Calculations on a Pt atom occupying a Mg lattice site in magnesia (MgO) (total magnetization (μB): 1 for q = -1, 0 for q = -2) with r²SCAN (remark: one vibration describes it poorly; such barriers missed their lab check, and real ones can be far lower) yield a classical capture barrier from the configuration-coordinate curves (electron capture at charge -1) of 0.41 eV, a Marcus capture barrier (electron capture at charge -1) of 0.14 eV and a Marcus capture barrier (hole capture at charge -2) of 0.79 eV.